Formula; Symmetry; Case; Theory; Remark; Result
cubic Y2O3; Ia-3; F on O's site next to F on O's site, charge 0, atom: Y with 4 O at 2.21 to 2.32 Å and 2 F at 2.32 to 2.56 Å, 2.2 Å from the defect; PBEsol ΔSCF on r²SCAN geometries; such values missed their lab check, which had only other elements; "Y 3d binding energy shift with respect to the corresponding site in the pristine bulk 0.09 eV; Y 3d BE shift referenced to the mean over Y sites in the pristine host 0.06 eV"
m-HfO2; -; Y-S pair (Y_Hf–S_O), charge +3, on the O site with 3 Hf at 2.04 to 2.14 Å, atom: Y with 6 O at 2.11 to 2.29 Å and 1 S at 3.09 Å, part of the defect; HSE06 ΔSCF on r²SCAN geometries; such values missed their lab check, which had only other elements; Y 3d core-level binding energy shift relative to substitutional Y on the Hf site in charge state -1 1.43 eV